First-principles data

Ce₂PmHoN₄ (No. 10) by r²SCAN → total magnetisation with the Pm and Ho 4f moments omitted 0.00 μB per formula unit